low-density a-InGaZnO4 (ρ = 5.24 g/cm³), O atom (bonded to 1 Ga and 3 Zn; 3.49 Å from the defect) at interstitial H (charge +1; as a hydroxyl; nearest metals Ga at 2.3 Å, Zn at 2.6 Å, In at 2.6 Å, Zn at 3.1 Å and Zn at 3.4 Å) by HSE06 on r2SCAN geometries (remark: such values missed their lab check; a learned potential made the glass) → ¹⁷O quadrupolar coupling constant C_Q 2.75 MHz
amorphous 1:2:1 indium-gallium-zinc oxide, O atom (bonded to 1 In and 3 Ga at 1.84 to 2.52 Å), defect-free, melt-quenched sample 2 by DFT (r2SCAN) (remark: such values missed their lab check; a learned potential made the glass) → ¹⁷O quadrupolar coupling constant C_Q 4.02 MHz, asymmetry ηQ of the quadrupole coupling tensor 0.88
amorphous 1:3:2 indium-gallium-zinc oxide, O atom (bonded to 1 In, 1 Ga and 1 Zn; 3.83 Å from the defect) at interstitial H (charge +1; as a hydroxyl; nearest metals Zn at 2.4 Å, Zn at 2.5 Å, Ga at 2.6 Å, Zn at 2.7 Å and In at 2.7 Å) by DFT (r2SCAN) (remark: such values missed their lab check; a learned potential made the glass) → ¹⁷O quadrupolar coupling constant C_Q 5.31 MHz, asymmetry ηQ of the quadrupole coupling tensor 0.22
glassy In2O3, O atom (bonded to 3 In at 2.06 to 2.12 Å), defect-free, melt-quenched sample 3 by DFT (r2SCAN) (remark: such values missed their lab check; a learned potential made the glass) → ¹⁷O quadrupolar coupling constant C_Q 3.61 MHz, asymmetry ηQ of the quadrupole coupling tensor 0.34
amorphous 4:2:3 indium-gallium-zinc oxide, O atom (bonded to 2 In, 1 Ga and 1 Zn at 1.84 to 2.61 Å), defect-free, melt-quenched sample 2 by LAK on r2SCAN geometries (remark: such values missed their lab check; a learned potential made the glass) → ¹⁷O quadrupolar coupling constant C_Q 3.50 MHz
amorphous ternary oxide containing indium and zinc in a mole ratio of 2 to 1, O atom (bonded to 3 In and 1 Zn at 2.01 to 2.50 Å), defect-free, melt-quenched sample 1 by HSE06 on r2SCAN geometries (remark: such values missed their lab check; a learned potential made the glass) → ¹⁷O quadrupolar coupling constant C_Q 2.94 MHz
amorphous In-Ga-Zn oxide (In:Ga:Zn = 4:1:1), O atom (bonded to 3 In and 1 Ga; 2.94 Å from the defect) at an O vacancy (charge 0; the missing O was bonded to 3 In and 1 Zn; nearest metals In at 1.7 Å, In at 2.1 Å, Zn at 2.3 Å, In at 2.4 Å and Zn at 3.3 Å) by HSE06 on r2SCAN geometries (remark: such values missed their lab check; a learned potential made the glass; it may ionize in a larger cell) → ¹⁷O quadrupolar coupling constant C_Q -2.87 MHz
amorphous Ga2O3, O atom (bonded to 3 Ga at 1.80 to 2.08 Å), defect-free, quenched sample 1 by HSE06 on r2SCAN geometries (remark: such values missed their lab check; a learned potential made the glass) → ¹⁷O quadrupolar coupling constant C_Q -4.15 MHz
amorphous 1:1:4 indium-gallium-zinc oxide, O atom (bonded to 1 Ga and 3 Zn; 3.99 Å from the defect) at an O vacancy (charge 0; the missing O was bonded to 4 Zn; nearest metals Zn at 1.7 Å, Zn at 1.8 Å, Zn at 2.0 Å, Zn at 2.1 Å and Zn at 2.8 Å) by LAK on r2SCAN geometries (remark: such values missed their lab check; a learned potential made the glass) → ¹⁷O quadrupolar coupling constant C_Q -1.24 MHz
amorphous ternary oxide containing indium and zinc in a mole ratio of 1 to 3, O atom (bonded to 4 Zn; 3.13 Å from the defect) at interstitial H (charge -1; as H on metal; nearest metals Zn at 1.7 Å, Zn at 1.7 Å, Zn at 2.6 Å, In at 3.0 Å and Zn at 3.1 Å) by DFT (r2SCAN) (remark: such values missed their lab check; a learned potential made the glass; usually not the lowest form at this charge; includes a lasting rearrangement of the glass; the sign means little, as η is near 1) → ¹⁷O quadrupolar coupling constant C_Q 2.66 MHz, asymmetry ηQ of the quadrupole coupling tensor 0.94
amorphous 3:1:2 indium-gallium-zinc oxide, O atom (bonded to 1 In and 2 Zn; to 2 In and 2 Zn without the defect; 2.57 Å from the defect) at an O vacancy (charge 0; the missing O was bonded to 3 In and 1 Zn; nearest metals Zn at 1.5 Å, In at 2.0 Å, In at 2.4 Å, In at 2.7 Å and In at 3.4 Å) by HSE06 on r2SCAN geometries (remark: such values missed their lab check; a learned potential made the glass; includes a lasting rearrangement of the glass) → ¹⁷O quadrupolar coupling constant C_Q -4.01 MHz
amorphous 10:1:1 indium-gallium-zinc oxide, O atom (bonded to 4 In; 2.94 Å from the defect) at an O vacancy (charge 0; the missing O was bonded to 4 In; nearest metals In at 1.9 Å, In at 2.1 Å, In at 2.3 Å, In at 2.3 Å and In at 3.4 Å) by LAK on r2SCAN geometries (remark: such values missed their lab check; a learned potential made the glass) → ¹⁷O quadrupolar coupling constant C_Q 2.45 MHz